DFT results

harmonic transition-state theory on optB88-vdW//rev-vdW-DF2 gives the reaction AlCpI2* → AlI2* + (Cp)* on Al/Rh-terminated RhAl(110) (remark: the same calculation in rev-vdW-DF2 missed its lab check on barriers; a pose with a barely broken bond is lower; close to its periodic image, so may depend on the cell's size; the barrier may be far too high, as the path may not begin at the reactant's lowest pose; only an estimate, as no saddle converged) a log10 k_b (s⁻¹ per site, unit coverages) at 300 °C of 3.8.